Calculated properties

Formula	Space group	System	Method	Remark	Result
SrNdCrRuO6	P21	-	HSE06	4f levels left out	calculated smallest direct gap 2.02 eV
YNiCoO4	P21/m	-	r2SCAN+U	-	ρ_calc 5.24 g/cm^3; E_hull (compound itself excluded from the hull) 120 meV/atom
CoSbO3	P4/nmm	-	r2SCAN+U+rVV10	-	E_form -1.2 eV atom⁻¹
HfFe	Pm-3m	-	r2SCAN	-	max. atomic moment 0.92 μ_B; μ_0M_s 0.00 T; magnitude of the spin polarisation P at the Fermi energy 0.00 %; ferromagnetic stabilization energy relative to the lowest competing magnetic order -14 meV per magnetic atom
BaCoN	Pnma	-	r2SCAN	-	bulk modulus B0 57 GPa
Sc2SbS5	P-1	-	r2SCAN+rVV10	-	ρ_calc 3.43 g/cm^3; E_hull (compound itself excluded from the hull) 97 meV/atom; cohesive energy per atom 4.71 eV atom⁻¹
BaMgFe4O8	P-31m	start: r²SCAN	spin-polarised G0W0@r2SCAN (with r2SCAN+U's spin-orbit coupling added)	-	r2SCAN+G0W0 band gap with SOC 4.17 eV; CBM exchange splitting Δex (G₀W₀/r²SCAN + SOC) 0.00 eV; E(lowest empty d) − E_CBM (G₀W₀/r²SCAN + SOC) 0.00 eV
Mg5Rh(CN2)6	C2/m	-	r2SCAN	-	magnetic moment per atom 0.0 μ_B/atom